First-principles data

Within hybrid DFT (HSE06), NbAg₂ in Immm (with the lattice vectors of NbPt₂) is found to have a calculated band gap of 0.00 eV.

Within hybrid DFT (HSE06), NaCuIn₂Se₄ in C2 is found to have a calculated band gap of 1.34 eV.

Hf2NbSb in Ama2 was studied in hybrid DFT (HSE06), where its calculated band gap equals 0.00 eV.

Ru₂Pt₄CoCu in C222 was studied in TM, where its calculated band gap equals 0.00 eV.

C6N6O3 in P21 (+2.25% biaxial strain in the (001) plane) was studied in r²SCAN+rVV10, where its calculated band gap equals 2.89 eV.

Rb2KNbO4 in I-42m was studied in hybrid DFT (HSE06), where its calculated band gap equals 4.69 eV.

Within HISS, C10H12N4O5Se in P1 is found to have a calculated band gap of 4.52 eV.

W₆Os₇ in R3̄m (with the lattice vectors of W₆Fe₇) was studied in hybrid DFT (HSE06), where its calculated band gap equals 0.00 eV.

AlN in F-43m (at 6 GPa) was studied in hybrid DFT (HSE06), where its calculated band gap equals 4.60 eV. As measured, AlN (zincblende, F-43m) at ambient pressure has a band gap of 5.34 eV.

ordered Cs₀.₅Rb₀.₅H in P4/mmm was studied in GW (G0W0 from PBE), where its calculated band gap equals 4.46 eV.

Within PBEsol+U, Cs₂CuMnI₅Cl in Fmm2 (spiral magnetic structure, 120° turn angle) is found to have a calculated band gap of 0.24 eV.

LaHfBiO₆ in P312 was studied in DFT (r2SCAN), where its calculated band gap equals 2.36 eV.